DFT results

compound  case  functional  remark  ⁶¹Ni isotropic hyperfine coupling constant a_iso [MHz]
anatase (titanium(IV) oxide)  point defect Ni_Ti, charge -1, spin 1/2, about D2d symmetry, nucleus: Ni with 6 O at 1.85 to 1.99 Å, part of the defect and with the most spin  DD-PBE0 on HSE06 geometries  transition-metal guests' couplings missed their lab check; much of the isotropic part may be the PAW potential's error; the orbital term is left out, and may be large  72.3
diamond (carbon)  point defect Ni_C, charge -2, spin 1, about C3v symmetry, nucleus: Ni with 4 C at 1.77 to 1.78 Å, part of the defect and with the most spin  PBEsol on HSE06 geometries  transition-metal guests' couplings missed their lab check; much of the isotropic part may be the PAW potential's error; the orbital term is left out, and may be large  13.3